First-principles data

## Rh3NiZn4 (P4/mmm), point defect Au_Ni, 1 of 4 replaced
WC results
density of states within about 0.4 eV of the Fermi energy: 0.595 states/eV per atom